Simulation summary

compound, method, remark, bond dissociation enthalpy at 298 K [kJ/mol], Gibbs free energy change of the reaction at 298 K and 1 bar [kJ/mol], Gibbs free energy change of the reaction at 500 K and 1 bar [kJ/mol], Gibbs free energy change of the reaction at 700 K and 1 bar [kJ/mol]
the gas-phase reaction Al(NMe2) → Al + NMe2, ωB97M-V//PBE0-D3(BJ), not checked against measurements, 373.1, 331, 303, 276